Computed values

## MgAlBr6 (space group No. 225)
MACE-MPA-0 (machine-learned potential) results
remark: without LO-TO splitting
top zone-centre optical mode: 233 cm⁻¹

## GePb3 (space group Pmmn)
MACE-MPA-0 (machine-learned potential) results
remark: without LO-TO splitting
top zone-centre optical mode: 162 cm⁻¹

## V6C3P (space group No. 146)
GFN1-xTB (tight binding) results
remark: without LO-TO splitting
top zone-centre optical mode: 525 cm⁻¹

## BaZn2O3 (space group No. 71)
rigid-ion Morse (force field) results
remark: doubtful: it relaxed to a cell whose proportions differ from the given one's by over 8%; without LO-TO splitting
top zone-centre optical mode: 644 cm⁻¹

## Zr5Al2B3 (space group No. 166)
PET-OMat-S (machine-learned potential) results
remark: without LO-TO splitting
top zone-centre optical mode: 554 cm⁻¹

## tetragonal LiYO2
MACE-MPA-0 (machine-learned potential) results
remark: without LO-TO splitting
top zone-centre optical mode: 473 cm⁻¹

## MgHg3Se2Te2 (space group Cmmm)
DFT (PBEsol) results
remark: without LO-TO splitting
top zone-centre optical mode: 218 cm⁻¹

## MnRu2Co (space group No. 139)
SevenNet-l3i5 (machine-learned potential) results
remark: not the ground state; without LO-TO splitting
top zone-centre optical mode: 253 cm⁻¹

## Mg2Y3Tl (space group No. 164)
DFT (PBEsol) results
remark: without LO-TO splitting
top zone-centre optical mode: 232 cm⁻¹

## Pd3Ni3GeSi5 (space group No. 99)
DFT (PBEsol) results
remark: without LO-TO splitting
top zone-centre optical mode: 409 cm⁻¹

## ordered FrNa0.5Li0.5Se (space group No. 115)
PET-MAD-S 1.6 (machine-learned potential) results
remark: without LO-TO splitting
top zone-centre optical mode: 267 cm⁻¹

## MnSn6 (space group No. 63)
PET-OMat-S (machine-learned potential) results
remark: without LO-TO splitting
top zone-centre optical mode: 177 cm⁻¹

## In6MoO12 (space group No. 148)
DFT (PBEsol) results
remark: without LO-TO splitting
top zone-centre optical mode: 765 cm⁻¹

## AgMgPS2O2 (space group No. 5)
SG4 results
remark: without LO-TO splitting
top zone-centre optical mode: 1028 cm⁻¹

## YSb (space group No. 123)
DFT (r2SCAN) results
remark: without LO-TO splitting
top zone-centre optical mode: 93 cm⁻¹

## rocksaline MgMoN2, ε_biax = +3% in the (0001) plane, all other strains zero
DFT (PBEsol) results
remark: without LO-TO splitting
top zone-centre optical mode: 735 cm⁻¹

## SrPtZn4 (space group P-6m2)
SevenNet-l3i5 (machine-learned potential) results
remark: without LO-TO splitting
top zone-centre optical mode: 195 cm⁻¹

## Pd7AuIn4 (space group No. 187)
PET-OMat-S (machine-learned potential) results
remark: without LO-TO splitting
top zone-centre optical mode: 188 cm⁻¹

## Ni7Ir (space group No. 123)
SevenNet-0 (machine-learned potential) results
remark: without LO-TO splitting
top zone-centre optical mode: 268 cm⁻¹

## Zn2N (space group P42/mnm)
PET-OMat-S (machine-learned potential) results
remark: without LO-TO splitting
top zone-centre optical mode: 401 cm⁻¹

## C2H2N2S2 (space group No. 61)
r2SCAN+D3(BJ) results
remark: without LO-TO splitting
top zone-centre optical mode: 3191 cm⁻¹

## Pd2ScTe3 (space group P-3m1)
DFT (r2SCAN) results
remark: without LO-TO splitting
top zone-centre optical mode: 205 cm⁻¹

## Pt5Cu (space group Cmmm)
MEAM (force field) results
remark: without LO-TO splitting
top zone-centre optical mode: 190 cm⁻¹

## Ru3Ni3GeSi5 (space group No. 99)
DFT (PBEsol) results
remark: without LO-TO splitting
top zone-centre optical mode: 420 cm⁻¹

## RbNaMnH6 (space group No. 216)
WC results
remark: without LO-TO splitting
top zone-centre optical mode: 1718 cm⁻¹

## Mn4PdNi (space group No. 38)
MACE-MPA-0 (machine-learned potential) results
remark: without LO-TO splitting
top zone-centre optical mode: 222 cm⁻¹

## Ba2BiBr (space group No. 166)
DFT (PBEsol) results
remark: without LO-TO splitting
top zone-centre optical mode: 103 cm⁻¹

## TiPt3Ag2 (space group No. 65)
PET-OMAD-S (machine-learned potential) results
remark: without LO-TO splitting
top zone-centre optical mode: 235 cm⁻¹

## Y3Hg4Al2 (space group C2/m)
DFT (PBEsol) results
remark: without LO-TO splitting
top zone-centre optical mode: 287 cm⁻¹

## Bi4As2Te3 (space group No. 164)
rVV10 results
remark: without LO-TO splitting
top zone-centre optical mode: 150 cm⁻¹

## Sc2CoAl (space group No. 123)
MACE-MPA-0 (machine-learned potential) results
remark: without LO-TO splitting
top zone-centre optical mode: 259 cm⁻¹

## Cs2AgCuBr6 (space group I4/mmm)
PET-MAD-S 1.6+D3(BJ) (machine-learned potential) results
remark: without LO-TO splitting
top zone-centre optical mode: 247 cm⁻¹